DFT results

La3Au8In3 (C2/m), neutral Au vacancy (6-fold site), 28-atom cell, from the pure elements; r2SCAN; energy of formation 1.01 eV